With r2SCAN+rVV10, we obtain for the reaction Zr(TMEDA)* + 4 F* → Zr vacancy + ZrF4(TMEDA)(g) (TMEDA = tetramethylethylenediamine) at a top Zr atom (originally bonded to 6 F) on amorphous ZrF4 (1.39 nm² cell) (remark: not checked against measurements; one site of one small amorphous model) a desorption energy (E_des) of the etch product of 3.59 eV.

With r2SCAN, we obtain for GaSb (F-43m) with 6.25% of the Ga atoms replaced by Sn (1.1×10²¹ cm⁻³) (neutral dopants in a periodic supercell, lattice constants fixed at the undoped r2SCAN+rVV10 values, without SOC) (remark: the same calculation in HSE06 missed its lab check; the sampled k-points may miss some valleys) a shift of the absorption edge to higher energy in the dopant-free host with the same number of extra electrons in jellium of 0.699 eV, an electron effective mass from the plasma frequency (undoped host in jellium, same n) of 0.204 m0 and an unscreened ω_p of the jellium-compensated pristine host at equal electron concentration of 2.73 eV.

Calculations on a single Hf adatom at a B step (with a triangular microfacet) of Ag(111) with transition-state theory on RPBE with r2SCAN+rVV10's prefactor (remark: the same calculation in r2SCAN+rVV10 missed its lab check on barriers; the adatom is metastable, as it's lower once it enters or rearranges the surface; only a scale, as the barrier is under 3 kT) yield a jump rate per path parallel to the step at its foot, 250 °C of 1.2e+11 s⁻¹ and a jump rate per path parallel to the step at its foot, 400 °C of 2.1e+11 s⁻¹.

With PBEsol, we obtain for wurtzite Al0.67Sc0.33N with Zn on 8.33% of the cation sites and O on 8.33% of the anion sites (stress-free, one quasi-random Al28Sc16Zn4N44O4 cell, lowest unconstrained path found for polarization reversal in 48 formula units) (remark: not checked against measurements) a ferroelectric switching barrier of 52.1 meV per formula unit.

Calculations on interstitial Pd in zinc-blende AlP (F-43m) with DD-RSH-CAM yield a d_min(Pd–Al), q = +2 of 2.55 Å and a d_min(Pd–P), q = +1 of 2.41 Å.

Calculations on an added Ir atom in a-Ga2O3 (net charge -1, Fermi energy at midgap, cell average over ground-state sites) with DD-PBE0 on r2SCAN geometries (remark: not checked against measurements; a learned potential made the glass; charge or spin leaves the guest in some cells; an electronic state is unsure; this method may prefer other sites) yield an insertion energy relative to an isolated Ir atom of -1.42 eV.

Calculations on gaseous W(CO)4(PMe3)⁻ (anion of: tetracarbonyl(trimethylphosphine)tungsten) with ωB97M-V//ωB97X-D3(BJ) yield a lowest-energy spin multiplicity of 2.

With r2SCAN+rVV10 with PBEsol's Born charges and ε∞, we obtain for a (101) superlattice of rutile TiO2 and GeO2 (1 and 3 cation planes in turn, stress-free, space group P21/c, the ideal rutile cell's axes, single domain at 0 K and fixed strain) (remark: this method missed its lab check; undoped rutile TiO2 comes out much too soft) a lowest principal static dielectric constant of 16.6, a middle principal value of the diagonalised static permittivity tensor of 71.2 and a static dielectric constant ε_s (largest principal component) of 76.7.